Calculated properties

PET-OMat-S (machine-learned potential) gives ordered HgSe0.8Te0.2 (Immm, orthorhombic) (remark: without LO-TO splitting) a highest optical phonon frequency at Γ of 131 cm-1.
PET-OMat-S (machine-learned potential) predicts that Ga5NAs3Sb (R3m) (remark: without LO-TO splitting) has a highest optical phonon frequency at Γ of 546 cm-1.
PBEsol predicts that the Pd-Au-Ga compound PdAuGa2 (P4/mmm, tetragonal) (remark: without LO-TO splitting) has a highest optical phonon frequency at Γ of 185 cm-1.
SevenNet-l3i5 (machine-learned potential) gives the Ag-Pb-Bi compound Ag4PbBi (F-43m, cubic) (remark: without LO-TO splitting) a highest optical phonon frequency at Γ of 184 cm-1.
MACE-MPA-0 (machine-learned potential) predicts that the Mn-V compound Mn5V3 (Cmmm, orthorhombic) (remark: without LO-TO splitting) has a highest optical phonon frequency at Γ of 269 cm-1.
PET-OMat-S (machine-learned potential) gives the Fe-Au-Zn compound FeAu9Zn2 (P4/mmm, tetragonal) (remark: without LO-TO splitting) a highest optical phonon frequency at Γ of 146 cm-1.
PBEsol gives the calcium iron lead oxide Ca2FePbO6 (I4/m, tetragonal) (remark: not the ground state; without LO-TO splitting) a highest optical phonon frequency at Γ of 614 cm-1.
SOGGA predicts that AgFeIr2 (Fm-3m) (remark: without LO-TO splitting) has a highest optical phonon frequency at Γ of 232 cm-1.
PBEsol gives Li2NbVS4 (P-6m2) (remark: without LO-TO splitting) a highest optical phonon frequency at Γ of 460 cm-1.
r²SCAN+D3(BJ) predicts that C26H10F4S4 (P21/c, monoclinic) (remark: without LO-TO splitting) has a highest optical phonon frequency at Γ of 3241 cm-1.
PBEsol+U predicts that the gold scandium oxide AuScO2 (R-3m, rhombohedral) (remark: without LO-TO splitting) has a highest optical phonon frequency at Γ of 662 cm-1.
PET-MAD-S 1.6+D3(BJ) (machine-learned potential) predicts that the cesium sodium tantalum selenide CsNa2TaSe4 (I-42m, tetragonal) (remark: without LO-TO splitting) has a highest optical phonon frequency at Γ of 277 cm-1.
SevenNet-0 (machine-learned potential) gives the calcium zirconium nitride CaZrN2 (R-3m, rhombohedral) (remark: without LO-TO splitting) a highest optical phonon frequency at Γ of 565 cm-1.
PET-MAD-S 1.6 (machine-learned potential) predicts that the strontium silver fluoride SrAg6F8 (R-3, rhombohedral) (remark: without LO-TO splitting) has a highest optical phonon frequency at Γ of 376 cm-1.
HSE06 gives the Nb-W-Co compound Nb5WCo4 (P4/mmm, tetragonal) (remark: without LO-TO splitting) a highest optical phonon frequency at Γ of 253 cm-1.
rVV10 gives C18H10Cl2O2S2 (P-1, triclinic) (-3.6% uniaxial deformation along [100]) (remark: without LO-TO splitting) a highest optical phonon frequency at Γ of 3132 cm-1.